We ran DFT-HSE06 on a NbTa2ZrN4(11-20) slab (space group P-6m2) (7.5 Å thick film) and found that its average DOS within approximately ±0.2 eV of the Fermi level is 0.430 states/eV per atom.
When the (100) surface of ZrWGe (space group Pnma) (14.0 Å film) is calculated with DFT-PBEsol, the average DOS within approximately ±0.2 eV of the Fermi level is 0.552 states/eV per atom.
We ran rMS-RPBEl on a Pd5Rh(010) slab (space group Cmmm) (5.8 Å thick film) and found that its average DOS within approximately ±0.2 eV of the Fermi level is 1.966 states/eV per atom.
We ran DFT-HSE06 on a CuPtRhNb(100) slab (space group I-4m2) (5.9 Å thick film) and found that its average DOS within approximately ±0.2 eV of the Fermi level is 0.714 states/eV per atom.
We ran DFT-r2SCAN on a ZnCu2Au(110) slab (space group Pmmm) (4.4 Å thick film) (remark: doubtful) and found that its average DOS within approximately ±0.2 eV of the Fermi level is 0.356 states/eV per atom.
When a sheet of Si2Te3 (space group P-31m) (number of layers: 2) is calculated with DFT-HSE06, the average DOS within approximately ±0.2 eV of the Fermi level is 0.325 states/eV per atom.
When Ga2Co3 (space group P4/mmm) is calculated with DFT-HSE06 (remark: doubtful: the cells may be in different spin or electronic states, so their differences needn't come from the stated change), the average DOS within approximately ±0.2 eV of the Fermi level is 0.338 states/eV per atom, the spin polarization near E_F is -11.23 % and the maximum atom-resolved spin moment is 2.278 μ_B.
We ran r²SCAN+SOC on a W3Si4(100) slab (space group I4/mmm) (7.9 Å thick film) and found that its average DOS within approximately ±0.2 eV of the Fermi level is 0.489 states/eV per atom.
We ran OFR2 on an Al3Cu4(11-20) slab (space group R3m) (5.4 Å thick film) and found that its average DOS within approximately ±0.2 eV of the Fermi level is 0.422 states/eV per atom.
We ran vdW-DF-cx on the (110) surface of PtAuAg2 (space group Pmm2) (9.2 Å film) (remark: doubtful) and found that its average DOS within approximately ±0.2 eV of the Fermi level is 0.376 states/eV per atom.
When a Ni6Pt2Fe(001) slab (space group C2/m) (14.4 Å thick film) is calculated with DFT-r2SCAN, the average DOS within approximately ±0.2 eV of the Fermi level is 0.893 states/eV per atom, the spin polarization near E_F is -68.44 % and the maximum atom-resolved spin moment is 3.201 μ_B.
When a (001) film of In2NiCa (thickness: approx. 8 Å) is calculated with AM05, the average DOS within approximately ±0.2 eV of the Fermi level is 0.698 states/eV per atom.